Computed values

Formula, System, Method, Remark, Log10 of the uptake rate on Cu(111) over that on SiOCH (150 °C), Log10 of the uptake rate on Cu(111) over that on SiOCH (250 °C), Log10 of the uptake rate on Cu(111) over that on SiOCH (350 °C)
"Cu(111) (bare) versus SiOCH, represented by methylated amorphous SiO₂ with 2.8 Si–CH₃ and 1.4 OH per nm²", "initial uptake of RuO4 after the inhibitor 2,2,6,6-tetramethyl-3,5-heptanedione (enol) (100 Pa; a full layer wherever it stays), gas-phase precursor at a pressure of 10 Pa", transition-state theory on rev-vdW-DF2//r2SCAN+rVV10 (no better than guessing on published processes), "this method missed its lab check on sticking probabilities; first steps on ideal surfaces, not a film's selectivity; one patch of a glass that a learned potential made; the slab may have a lower form; this approach missed its lab check on selectivity; uptake on Cu(111) may be too high; uptake on SiOCH may be too low", 13.8, 11.9, 10.6